Simulation summary

Q: What does PBEsol give for Si: silicon with 1 N and 1 H added, and 3 Si removed, in charge state −2, structure ed9e70?
A: The E − E_initial is -0.57 eV.

Q: What does r²SCAN give for HfO2: polar orthorhombic HfO2 with 1 O, 1 Y and 2 H added, and 1 Hf removed, in charge state +1, structure 28480a?
A: The E − E_initial is -0.65 eV.